First-principles data

## MoOBr4_ads → MoOBr3_ads + Br_ads on silicon-terminated Mo3Si(110)
rev-vdW-DF2 results
d(Mo–Br) at the transition state for the bond being cleaved: 3.43 angstrom
transition-state imaginary-mode wavenumber with immobile slab atoms, sign dropped: 42 cm^-1
Q_ads^TS (Bader, net): -2.09 e
ZPE correction to Ea,fwd: 0.00 eV